Simulation summary

[HSE06] Ba4SrCaN2Bi2 [Cmmm] (remark: doubtful: it includes the strain energy of another functional's geometry): energy of mixing from Ba2SrNBi and Ba2CaNBi in the P4/mmm structure = -2.980 meV/atom